interstitial Cl in amorphous In-Ga oxide (In:Ga = 1:2), charge -1, as a chloride ion, with Cl bonded to Ga at 2.50 Å, In at 2.85 Å, In at 2.87 Å
functional: r²SCAN
remark: a learned potential made the glass
highest harmonic wavenumber of the defect's atoms, with the host held: 246 cm-1
Bader charge of that Cl: -0.72 e

reaction Al(N(CH3)2)(CH3)2* → Al(N(CH3)2)(CH3)* + CH3* on Mo(110)
functional: optB88-vdW//rev-vdW-DF2
remark: the same calculation in rev-vdW-DF2 missed its lab check; no saddle, as the path falls straight to the products; the top lies below the separated reactants or products
energy of the proposed path's top above the adsorbed reactant: -0.05 eV
energy of the proposed path's top relative to the gas-phase reactant: -2.47 eV

an isolated pair of neutral C and I atoms, lowest electronic state found, spin-unrestricted
functional: scalar-relativistic r²SCAN
net number of unpaired spins (0.5 Å apart): 3
net number of unpaired spins (0.6 Å apart): 3
net number of unpaired spins (0.7 Å apart): 1
net number of unpaired spins (0.8 Å apart): 3
net number of unpaired spins (0.9 Å apart): 3
net number of unpaired spins (1 Å apart): 3

the gas-phase dissociative ionization e⁻ + MgMe(NH2) → Mg(NH2)⁺ + CH3 + 2 e⁻
functional: PBE0-D3(BJ)//ωB97X-D3(BJ)
remark: not checked against measurements
thermochemical threshold energy at 0 K: 9.80 eV

Cl-terminated Si(100)-(2×1) (one Cl per dimer atom), C atom (in C2H5; bonded to 3 H and C) of reacted GaEt3 (split into C4H10ClGa (with Cl from the slab, with no bond to the surface) and C2H5 (on Si)), coverage 0.85 per nm²
functional: HSE06 ΔSCF on r²SCAN+rVV10 geometries
remark: its lab check passed, but had no case like this; other products may be lower
core-level C 1s binding energy (from the vacuum level of the adsorbate-free surface, calibrated to one measured line): 289.65 eV

gas-phase dissociative electron attachment e⁻ + IrMeCl → IrMe⁻ + Cl
functional: B2GP-PLYP-D3(BJ)//ωB97X-D3(BJ)
remark: not checked against measurements; a ground state's spin is unsure; spin-contaminated
thermochemical threshold energy at 0 K: 2.25 eV

bismuth iodide (Bi9I2) in P21/m, r2SCAN structure, axes b < a < c
functional: PBEsol + Boltzmann transport with a constant mean free path
remark: not checked against measurements; without dispersion, so weakly bound layers or chains may lie too far apart
transverse orbital magnetoresistance Δρ/ρ (averaged over three axes, with field times mean free path at 100 T nm): 4.7 %
transverse orbital magnetoresistance Δρ/ρ (averaged over three axes, with field times mean free path at 1000 T nm): 110 %
longitudinal orbital magnetoresistance Δρ/ρ (averaged over three axes, with field times mean free path at 100 T nm): 2.6 %
longitudinal orbital magnetoresistance Δρ/ρ (averaged over three axes, with field times mean free path at 1000 T nm): 42 %

zinc-blende boron nitride, substitutional chlorine on the nitrogen site (Cl_N)
functional: r²SCAN with HSE06 band edges
remark: a charge may not be stable; the host's gap may be too narrow
transition level above valence band (0/-1): 5.62 eV
transition level below conduction band (0/-1): 0.17 eV
transition level above valence band (-1/-2): 5.78 eV
transition level below conduction band (-1/-2): 0.01 eV

gas-phase reaction Al(CH3CH(CH2)CH3)2(Me-amd) → Al(CH3CH(CH2)CH3)(Me-amd)(CH3) + CH3CHCH2, Me-amd: N,N'-dimethylacetamidinate
functional: transition-state theory on CCSD(T)//PBE0-D3(BJ) with Lindemann falloff
remark: the same calculation in ωB97M-V missed its lab check on main-group rates
log10 of the rate constant in s⁻¹ (300 °C, in 100 Pa of N2): -7.6

pristine TiN(100), bis(ethylcyclopentadienyl)ruthenium adsorbed on a full inhibitor layer of hexanethiol (bound by HexSH → C6H13S* + ½ H2; 5.6 per nm²), 1.78 nm² cell, gas at 10 Pa
functional: transition-state theory on rev-vdW-DF2//r²SCAN+rVV10
remark: not checked against measurements; its electronic state is in doubt; with estimated vibrations
log10 of the equilibrium fractional coverage by the intact molecule, ignoring reactions (250 °C): -11.1

D022 Al3Hf(112) under a thin melt-quenched SiO2 layer, layer of 39 atoms per nm², mean of 2 samples, 116 Å² surface cell
functional: r²SCAN + Boltzmann transport
remark: this method missed its lab check on pure metals; a learned potential made the layer
diffuseness 1 - p of electron scattering (share of drift momentum lost, 0 if specular): 0.894
added resistivity times thickness per surface of a thick film (averaged over current directions): 23.68 μΩ cm nm
added resistivity times thickness per surface of a thick film (current along [11-1]): 27.92 μΩ cm nm
added resistivity times thickness per surface of a thick film (current along [1-10]): 19.43 μΩ cm nm

interstitial H in amorphous In-Ga-Zn oxide (In:Ga:Zn = 10:1:1), mean over 12 sites with 2 In around the site
functional: HSE
remark: a learned potential made the glass; probably too shallow; leaves out levels buried in the valence band
filled Kohn-Sham level of H relative to the conduction band minimum (charge -1): -1.60 eV

H-covered Ge(110) with one adatom bound to each topmost Ge, etch step (*Ge)(*GeH)2GeH + HBr(g) → (*Ge)(*GeH)2GeBr + H2(g) (HBr replacing H), 1.36 nm² cell
functional: rev-vdW-DF2//r²SCAN+rVV10
remark: r2SCAN+rVV10 missed its lab check on barriers; includes a rearrangement after desorption
overall barrier (largest rise from any state to a later one, desorption included): 0.98 eV

Ta in Im-3m, free-standing 0.98 nm diameter [111] nanowire, 12 atoms per repeat, 300 K, current along the wire
functional: RPBE on rescaled r²SCAN geometries
remark: not checked against measurements; functionals differ widely on its moments
ballistic conductance: 10.2 G₀
ballistic conductance per cross-sectional area: 1.03 ×10¹⁵ S/m²
ratio to the bulk's ballistic conductance per area: 0.608
ratio to the bulk's conductivity (at the same constant relaxation time): 0.424
share of the ballistic conductance in the majority spin channel: 48 %

gas-phase dissociative electron attachment e⁻ + SnMe(OMe)2 → SnMe(OMe) + OCH3⁻
functional: r²SCAN-D4//ωB97X-D3(BJ)
remark: not checked against measurements
thermochemical threshold energy at 0 K: 0.43 eV

shorted FeCAP made of (001)-oriented Pca21 Hf0.5Zr0.5O2 and Mo(110) electrodes, 8 cation planes thick, ordered alloy, bcc Mo strained to fit the film, abrupt single-domain model, polarization counted from cubic fluorite, with 1 O added for each outermost cation at its top interface, polarized toward the top interface
functional: PBEsol with a finer k-mesh on r²SCAN+rVV10 geometries
remark: the same calculation in HSE06 missed its lab check
electron barrier (interface that the polarization points away from): 1.35 eV
electron barrier (interface that the polarization points toward): 1.34 eV
hole barrier (interface that the polarization points away from): 2.69 eV
hole barrier (interface that the polarization points toward): 2.70 eV

anatase polymorph of TiO2, (100) film at +2% biaxial strain, space group Imma, the ideal anatase cell's axes, single domain at 0 K and fixed strain
functional: DFT-LDA
remark: the same calculation in r2SCAN+rVV10 missed its lab check
mean static permittivity: 51.0
static permittivity normal to the film: 44.4
static permittivity along a: 44.4
static permittivity along b: 80.4
static permittivity along c: 28.1

Mg-V co-doped wurtzite AlN with 8.33% Mg and 4.17% V on the cation sites, stress-free, one quasi-random Al42Mg4V2N48 cell
functional: r²SCAN+rVV10
mean Bader charge of Al: 2.50 e
mean Bader charge of Mg: 1.69 e
mean Bader charge of V: 2.01 e
mean Bader charge of N: -2.41 e

V + Cu system (two neutral atoms in free space), lowest electronic state found, the interaction energy over the bare nuclei's repulsion
functional: scalar-relativistic r²SCAN
remark: not checked against measurements; r2SCAN's free V atom has a configuration that isn't the lowest in CCSD(T)
screening function (0.8 Å apart): 0.0160
screening function (0.9 Å apart): 0.0110
screening function (1 Å apart): 0.00749
screening function (1.1 Å apart): 0.00502
screening function (1.2 Å apart): 0.00332
screening function (1.3 Å apart): 0.00218

gas-phase negative ion formation via e⁻ + GeClBr → GeCl + Br⁻
functional: ωB97M-V//ωB97X-D3(BJ)
remark: not checked against measurements
thermochemical threshold energy at 0 K: 0.15 eV

reaction Ir(cyclo[CCH2CH2CHCHCH2CH2CH])(MeCp)* → Ir(MeCp)* + cyclo[CCH2CH2CHCHCH2CH2CH]* on Ir(111)
functional: rev-vdW-DF2
remark: this method puts whole depositions too far uphill
reaction energy (each species adsorbed separately): 0.08 eV

single Zn atom on freestanding 1H-WSe2 monolayer with an Se divacancy formed by removing the top and bottom Se atoms of one column
functional: rev-vdW-DF2 on r²SCAN+rVV10 geometries
remark: not checked against measurements; assumes that the spin changes freely
barrier to pass through the sheet from where it lands: 1.90 eV

gaseous Si(iPr)F3
functional: PBE0-D3(BJ)
Si-C distance (centre to ligand): 1.842 Å
Si-F distance (centre to ligand): 1.582 Å
intrinsic atomic orbital charge on the central Si: 1.92 e
Bader charge on the central Si: 3.19 e

gaseous GaHMe, name: hydrido(methyl)gallium
functional: ωB97M-V without VV10//ωB97X-D3(BJ)
remark: not checked against measurements
mean static electronic polarizability: 7.90 Å³

layer of (100)-oriented o-Hf0.5Zr0.5O2 with an amorphous SiO2 underlayer, O atom (bonded to 2 Zr at 2.04 to 2.16 Å and 1 Hf at 2.07 Å; 2.4 Å from the defect's centre; 2.9 Å into the orthorhombic Hf0.5Zr0.5O2 from the interface) at an O vacancy (charge 0; 1.8 Å into the orthorhombic Hf0.5Zr0.5O2 from the interface) in a stack
functional: PBEsol ΔSCF on HSE06 geometries
remark: atoms' shifts narrowly missed their lab check; one small model of the interface; the alloy is an ordered stand-in
core-level O 1s binding-energy shift (relative to the same atom without the defect): 0.31 eV
initial-state part of the O 1s shift (relative to the same atom without the defect): 0.32 eV
final-state (screening) part of the O 1s shift (relative to the same atom without the defect): -0.01 eV

one Mg atom on free-standing monolayer h-BN with a 21.8° tilt boundary of pentagons and heptagons, with N-N bonds
functional: RPBE on r²SCAN+rVV10 geometries
remark: not checked against measurements; the highest hop lies on one face, not in the crossing
barrier to pass through the sheet from where it lands (from above): 1.88 eV
barrier to pass through the sheet from where it lands (from below): 2.08 eV

the first transition state in the aqueous cleavage of the Si-C bond of Si(OH)3-CH2Cl (a cluster model of a low-k film, as made or after a plasma) by HF, 3 further explicit waters, etchant at 1 mol/L, associative path; at this point: Si-F forms and 2 H transfers
functional: ωB97M-V/SMD//B3LYP-D4
Si-C Wiberg bond order (bond to the leaving group): 0.70
intrinsic atomic orbital charge on the central Si: 1.82 e
intrinsic atomic orbital charge on the leaving C: -0.69 e
Si-F Wiberg bond order (forming bond): 0.33

gaseous AsH2Cl, name: chloroarsine
functional: B2GP-PLYP-D3(BJ)//ωB97X-D3(BJ)
vertical ionization energy: 10.25 eV

lone yttrium atom on a free-standing one-layer 1H-NbS2 membrane with one missing S atom in the top face
functional: rev-vdW-DF2
remark: not checked against measurements
barrier to pass through the sheet from where it lands (from above): 2.77 eV
barrier to pass through the sheet from where it lands (from below): 2.98 eV

the reaction Al(CH3CH(CH2)CH3)2F* → Al(CH3CH(CH2)CH3)2* + F* on Al-terminated Al3Ti(110)
functional: rev-vdW-DF2
remark: this method puts whole depositions too far uphill
reaction energy (each species adsorbed separately): 0.35 eV

the aqueous cleavage of the Si-O bond of Si(OH)3-OH by HF2⁻, no further explicit waters, etchant at 1 mol/L, associative path
functional: ωB97M-V/SMD//B3LYP-D4
remark: this method missed its lab check; the change with temperature is unreliable; with so few waters the separated reactants lie too high, so the etchant seems too reactive
Gibbs energy barrier at 80 °C (largest rise from the reactants or any minimum reached first): 35.7 kJ/mol
log10 of the Eyring rate per bond in s⁻¹ (80 °C, 1 mol/L of etchant): 7.6

F-terminated α-Al2O3(0001) (10.2 F/nm²), reaction Al(C2H5)2* + F* + C2H6(g) → Al(C2H5)3* + HF(g) at a top Al atom (originally bonded to 3 F and 3 O), in a rebuilt form of the surface, 1.37 nm² cell
functional: ωB97M-V//r²SCAN+rVV10
remark: not checked against measurements; a state may be metastable; the starting site has a lower form; the surface has many rebuilt forms, and lower ones may exist
reaction energy of the ligand's uptake: 2.40 eV